compound	symmetry	theory	remark	average ε_∞	mean long-wavelength refractive index
rhombohedral CdInPSe	No. 160	EV93	doubtful	7.896	2.810
Cs4BeP2	R-3m	LDA	-	5.486	2.342